Computed values

According to HSE06, LiAgGa2S4 (#121) (-1.2% biaxial strain in the (001) plane) has a lowest optical phonon at the zone centre (negative if imaginary) of 62.37 cm⁻¹.